crystal, system, functional, remark, reverse barrier (from the adsorbed products) [eV]
(101) surface of α-cristobalite SiO2 with 4.9 Q³ silanols per nm², "reaction In-O-H* + ZnEt2 → In-O-ZnEt* + C2H6 (next cycle's ligand exchange; following O-H* + InMe3 → O-InMe2* + CH4 and then O-InMe2* + H2O → O-InMe(OH)* + CH4 and then O-InMe(OH)* + H2O → O-In(OH)2* + CH4; the grafted In is bonded to one O and one OH of the surface), simulation cell of area 1.63 nm²", HSE06-D3(BJ)//r2SCAN+rVV10, r2SCAN+rVV10 missed its lab check on barriers; other bonds change too; the starting surface has a lower form, 1.66